Simulation summary

Crystal  Symmetry  Method  Remark  Result
Rh₂GeBi  Pmc2₁, orthorhombic  r²SCAN  -  mean Bader basin volume (Rh) 17.9 Å³; mean Bader basin volume (Ge) 15.6 Å³; mean Bader basin volume (Bi) 21.2 Å³
CoRh₂PtAl₄  R3̄m, rhombohedral  r²SCAN  -  formation energy -0.96 eV per atom
Y₃MgCo₂  P4/mmm, tetragonal  r²SCAN  -  unscreened plasma energy of free electrons 3.62 eV; least unscreened plasma energy over polarisations 3.21 eV; lowest plasmon 12.20 eV; sunlight absorbed by an opaque piece 48 %; daylight through a 10 nm film 26 %; width of hyperbolic range 0.00 eV
Mg₃WPd₁₂  P4/mmm, tetragonal  r²SCAN  -  interband ε2 (0.5 eV) 85; interband ε2 (0.75 eV) 68; interband ε2 (1 eV) 53; interband ε2 (1.25 eV) 40; interband ε2 (1.5 eV) 40; interband ε2 (2 eV) 23
Cs₃(HSeO₄)(SeO₄)  P2₁/m, monoclinic  r²SCAN  -  mean electron effective mass 0.63 electron masses
Ca₂NiC₂  C2/c, monoclinic  r²SCAN  -  formation energy -0.18 eV per atom
K₃La₂PmTe₆  C2/m, monoclinic  r2SCAN+rVV10 shifted to the HSE06 gap  4f levels left out  calculated onset above band gap 0.63 eV; onset of direct absorption at 10 per μm 2.85 eV; direct absorption at 589 nm 0.00 per μm; efficiency of an ideal solar cell 0.5 μm thick by direct absorption 6.3 %
La₈PdGe₂  C2/m, monoclinic  r²SCAN  -  electrons per atom (filled shells, Ge 4s) 1.4; band centre from the Fermi level (filled shells, Ge 4s) -8.02 eV; electrons per atom (filled shells, Ge 4p) 2.9; band centre from the Fermi level (filled shells, Ge 4p) -1.96 eV
BaCe₂CoN₄  Cmcm, orthorhombic  HSE06  -  calculated band gap 1.49 eV
Rb₃Ag₂MnBr₈  P3̄m1, trigonal  HSE06  -  sizes of the largest moments within atomic spheres (Mn) 4.29 μB
Ba2LaNpO6  P21/c  r2SCAN+U  -  nearest neighbours (Np–O) 2.14 Å; nearest neighbours (La–O) 2.41 Å; nearest neighbours (Ba–O) 2.66 Å
K₂Sb₂Se₅  P1̄, triclinic  r2SCAN+rVV10  -  quadrupole coupling size (Sb) 228 MHz; highest NQR line (Sb) 65.0 MHz
TaRu₂Be  Fm3̄m, cubic  r²SCAN  -  reflectance (450 nm) 47 %; reflectance (550 nm) 50 %; reflectance (633 nm) 48 %; reflectance (650 nm) 47 %
Na₂Y₂NpSe₆  C2/m, monoclinic  r2SCAN+rVV10  -  formation energy -1.86 eV per atom
Na2CdBr2Cl2  Cmmm  r2SCAN+rVV10  -  electron density of states mass 0.38 m_e; effective density of conduction states at 300 K 6e+18 per cm³; distance to the next conduction band 2.36 eV; hole mass 1.2 m_e; hole density of states mass 4.0 m_e; effective density of valence states at 300 K 2e+20 per cm³
KCuAsCl₆  C2, monoclinic  r2SCAN+rVV10  -  distance to the next valence band of its spin 0.02 eV